DFT (r2SCAN) gives Ti3Ru2Cu in P4/mmm a formation energy of -0.57 eV/atom.